GeMgO₆Ti₂ (space group R3) by rev-vdW-DF2 (remark: doubtful) -> electron effective mass 2.50 m_e
ordered Hf₀.₅Zr₀.₅S₂ (space group P3m1) by r2SCAN+rVV10 -> electron effective mass 0.72 m_e
Sc2Al3BN6 (space group Cm) by r²SCAN -> electron effective mass 0.81 m_e
NiCdTi2O6 (space group R3) by WC (remark: doubtful) -> electron effective mass 4.65 m_e
lead hafnium oxide (PbHfO₃) (space group Pm3̄m), at the lattice parameters of PbTiO₃ by mBJ -> electron effective mass 0.31 m_e
Ge2SnN4 (space group R3m) by rev-vdW-DF2 -> electron effective mass 0.15 m_e
ordered MoS₁.₇₅Se₀.₂₅ (space group Cm) by GGA-PBEsol (remark: doubtful) -> electron effective mass 0.56 m_e
zinc-blende InP (space group F-43m), -1.2% biaxial strain in the (001) plane by LDA -> electron effective mass 0.04 m_e; vs lab value: unstrained InP (F-43m): electron mass = 0.077 m_e (at Γ)
CaMoO₆Ti (space group P312) by AM05 -> electron effective mass 2.31 m_e
ScLuSi2O7 (space group C2) by GGA-PBEsol -> electron effective mass 2.03 m_e
Ruddlesden–Popper La₂Na₂O₁₀Ti₃ by r²SCAN -> electron effective mass 0.62 m_e
ordered Mg₀.₁₂₅Zn₀.₈₇₅S₀.₇₅Se₀.₂₅ (space group P3m1), -1.5% biaxial strain parallel to (0001) by r2SCAN+rVV10 -> electron effective mass 0.19 m_e
HfGe2SiO8 (space group Pm), on the lattice of HfSn2SiO8 by GGA-PBE -> electron effective mass 0.24 m_e
BiCs₂O₄Sb (space group C2) by r²SCAN -> electron effective mass 0.91 m_e
GaCl2 (space group Pnna), -1.5% biaxial strain in the (001) plane by GGA-PBEsol -> electron effective mass 0.87 m_e
Mo2SeS3, sheet, +1.6% uniaxial strain along a shortest lattice vector, other dimensions held by GFN1-xTB (tight binding) -> electron effective mass 0.54 m_e
H₈InN₄Rb (space group P4/n), -0.75% biaxial strain parallel to (001) by GGA-PBEsol -> electron effective mass 0.40 m_e
B₃GaN₃P (space group Pmm2) by PBE+D3(BJ) (remark: doubtful) -> electron effective mass 0.61 m_e
Ti4PdPt3Sn4 (space group P-43m) by SCAN -> electron effective mass 1.44 m_e
Hf3ZrO8 (space group Amm2) by optB88-vdW -> electron effective mass 0.96 m_e
ordered Ga₀.₈Al₀.₂P (space group R3m), strained +4.5% in shear between [112̄0] and [11̄00] by vdW-DF-C09 -> electron effective mass 0.38 m_e
YTaO4 (space group C2/m) by AM05 -> electron effective mass 1.05 m_e
C₂SiTi (space group P3m1), at the lattice parameters of HfSiC₂ by GGA-PBE -> electron effective mass 1.01 m_e
BaMg2P2 (space group P-3m1), +2.25% biaxial strain in the (0001) plane by WC -> electron effective mass 0.37 m_e
ordered Hf₀.₂₅Zr₀.₅Ti₀.₂₅O₂ (space group Pm) by GGA-PBEsol -> electron effective mass 1.18 m_e
ordered Mg₀.₃₇₅Zn₀.₆₂₅O (space group Pm), strained +2.25% in shear between [001] and [010] by GGA-PBE (remark: doubtful: the differences between the cells may be largely numerical noise or rounding) -> electron effective mass 0.24 m_e
ordered ZnSe₀.₅S₀.₂₅Te₀.₂₅ (space group Pm), -1.5% biaxial strain parallel to (010) by PBE+D4 -> electron effective mass 0.12 m_e
BiO₄PTa₂Te₄ (space group Cm) by LAK -> electron effective mass 0.36 m_e
Al₂LaLuO₆ (space group Pmma), (010) biaxial strain, ε_∥ = -3.6%, ε_⊥ = 0 by PBE+D3(BJ) -> electron effective mass 0.63 m_e
cubic PbTiO3 (space group Pm-3m) by RPBE (remark: doubtful) -> electron effective mass 0.68 m_e
InPS4 (space group I-4), at 4 GPa by PBEsol+D3(BJ) -> electron effective mass 0.35 m_e
ordered Ge₀.₂₅Si₀.₇₅ (space group P2/m), +1% uniaxial strain parallel to [100] by GLLB-SC (remark: doubtful) -> electron effective mass 0.25 m_e